Calculated properties

We ran LDA on BClBrI (P21/m) (at 3 GPa) and found that its calculated direct band gap is 2.932 eV.
When Ba4N2HBr (R-3m, no. 166) ((0001) plane strained biaxially by +1.5%) is calculated with r²SCAN, the calculated direct band gap is 1.400 eV.
We ran M06-2X on Cd5Mg3S5Te3 (P3m1, no. 156) and found that its calculated direct band gap is 3.095 eV.
We ran HSE06 on Mg2Cd3S3Te2 (R3m) (+1.6% uniaxial strain along [11-20]) and found that its calculated direct band gap is 0.997 eV, its strain energy is 1.065 meV atom⁻¹ and its tension-positive uniaxial stress is 0.752 GPa.
We ran HISS on Rb2Li2PtO4 (C2/m) and found that its calculated direct band gap is 3.996 eV.
When Ba2OS (R-3m) is calculated with MS1, the calculated direct band gap is 2.640 eV.
We ran r2SCANh on Be2Zn3Se4Te (R3m) and found that its calculated direct band gap is 2.640 eV.
When RhNa2CsCl6 (R-3, no. 148) is calculated with MS2, the calculated direct band gap is 2.766 eV.